O2SnZn (space group P2_1/m, No. 11)
functional: LDA
mean electron mass: 0.40 electron masses

strontium pyrotantalate (Sr2Ta2O7) (space group Fd-3m, No. 227)
functional: mBJ
mean electron mass: 0.81 electron masses

magnesium fluorosilicate (MgSiF6) (space group P4/mmm, No. 123)
functional: LDA
mean electron mass: 0.78 electron masses

Al6As5Sb (space group P3m1, No. 156), +1% isotropic strain within the (0001) plane
functional: GLLB-SC
mean electron mass: 0.35 electron masses

IScSe2Sn (space group I-4m2, No. 119)
functional: PBE
mean electron mass: 0.22 electron masses

ordered Zr0.5Hf0.5O2 (space group P-4m2, No. 115), at the lattice parameters of ZrTiO4
functional: PBE
mean electron mass: 0.94 electron masses

ordered In0.5Ga0.5P0.75As0.25 (space group R3m, No. 160), -3% uniaxial deformation along [0001]
functional: r2SCAN
mean electron mass: 0.18 electron masses

Y2TlGaO6 (space group R3)
functional: PBEsol
mean electron mass: 0.34 electron masses

brannerite-type zinc metavanadate (space group C2/m, No. 12), -2.4% uniaxial deformation along [010]
functional: PBEsol
remark: doubtful: the cell isn't fully relaxed
mean electron mass: 1.51 electron masses

SSe2Zn3 (space group P3m1, No. 156), +0.5% uniaxial deformation along [1-100]
functional: PBEsol
mean electron mass: 0.12 electron masses

ordered Hf0.2Zr0.8O2 (space group I4/mmm, No. 139), -0.75% isotropic strain within the (001) plane
functional: PBEsol
mean electron mass: 0.75 electron masses

orthorhombic GeS (space group Pnma)
functional: rev-vdW-DF2
mean electron mass: 0.26 electron masses

Mg3Cd3S5Se (space group P3m1), on the lattice of Mg3Zn3S5Se
functional: revPBE
mean electron mass: 0.21 electron masses

ZnSiN2 (space group P3m1)
functional: WC
mean electron mass: 0.22 electron masses

GaInO3 (space group I4/mcm, No. 140), pressurized to 7.5 GPa
functional: PBEsol
mean electron mass: 0.16 electron masses

PbSi9 (space group I-4), +5.4% shear strain between [110] and [001]
functional: GLLB-SC
mean electron mass: 0.32 electron masses

ordered Si0.75Ge0.25O2 (space group Pmmm, No. 47), +0.5% uniaxial deformation along [100]
functional: GLLB-SC
mean electron mass: 0.48 electron masses

MgO6Zn5 (space group Cm, No. 8), +2.4% (001) biaxial strain, out-of-plane dimension fixed
functional: PBE
mean electron mass: 0.17 electron masses

F6Sn2Zn (space group Immm, No. 71)
functional: PBE
mean electron mass: 0.57 electron masses

CaF6Sn (space group R-3, No. 148), at the lattice parameters of CdSnF6
functional: revPBE
mean electron mass: 0.90 electron masses

ordered Ga0.5Al0.5As0.5Sb0.5 (space group P3m1, No. 156)
functional: LDA
mean electron mass: 0.13 electron masses

lanthanum indate (LaInO3) (space group P3m1, No. 156)
functional: LDA
mean electron mass: 0.29 electron masses

SiGe (space group P3m1)
functional: PBEsol
remark: doubtful: the gap is so narrow that the bands may be inverted
mean electron mass: 0.25 electron masses

BeBrCl (space group Pbam, No. 55), -2% uniaxial deformation along [001]
functional: r²SCAN+rVV10
mean electron mass: 0.55 electron masses